Simulation summary

Task: estimate the rigid-ion Morse (force field) result for Ba2CaO12Sn4Sr (I4/mmm, no. 139).
Answer: B0 155 GPa

Task: estimate the PBEsol result for the Ga4Pt(110) surface (Ccce, no. 68) (7.6 Å thin film).
Answer: calculated band-gap energy 0.00 eV

Q: What does PET-OMAD-S (machine-learned potential) give for the Mg2SSe(11-20) surface (P3m1, no. 156) (10.4 Å thin film)?
A: The surface energy per unit area is 0.49 J/m^2.

Task: estimate the PBEsol result for the CoHfNiSi2(100) surface (I-4m2, no. 119) (7.4 Å thin film) (remark: doubtful: the cells may differ in a second way, such as a distortion that only some of them made, so their differences needn't come from the stated change).
Answer: surface energy per unit area 2.59 J/m^2